Calculated properties

crystal	symmetry	system	functional	remark	ionization potential [eV]
BaNi2S4	P2_1/m	(001) face, top layer S, then 2 S, from the bulk band edges	r²SCAN	-	6.1
Ba2P7Cl	P2_1/m	(100) face, top layer Cl, then Ba and 2 P, from the bulk band edges	HSE	-	5.1
BaNi2(PO4)2	R-3	(01-15) surface, ending in O over O, from the bulk band edges	r²SCAN+U	-	7.8
Ba2NdMoO6	P-1	(1-11) face, top layer O, then O and O, from the bulk band edges	r²SCAN+U	4f levels left out	4.0
Mg3NF3	Pm-3m	(210) face, top layer half a plane of MgF2, then Mg2NF, from the bulk band edges	r²SCAN	-	5.8
Sr7GeN6	Pbcn	(100) surface, ending in Sr over Sr and N, from the bulk band edges	r²SCAN	-	1.9
C7H8BNO2	P2_12_12_1	(011) face, top layer H (out of CH2), then 2 H (out of CH3O), CH, CH, CHO (out of CH3O), 2 H, HO, C, C, CH (out of CH2) and CHB, from the bulk band edges	r²SCAN+rVV10	-	5.8
Zn3Ta2O8	C2/c	(110) face, top layer 2 O, then Zn, from the bulk band edges	HSE	-	8.5
Ag3Sn2Ge3P6	I-43m	(211) face, top layer Ag, then 2 Sn, P, 2 P and Ge2P4, from the bulk band edges	r²SCAN	-	5.2
cubic potassium hexafluoromanganate	-	(111) face, top layer K, then 3 F, from the bulk band edges	HSE	-	9.6
La2MgVO6	R-3	(0001) face, top layer Mg, then LaO3, from the bulk band edges	HSE	-	3.1
PbSe3	P2_1/m	(001) face, top layer Se, then Se and Se, from the bulk band edges	r²SCAN+rVV10	-	4.8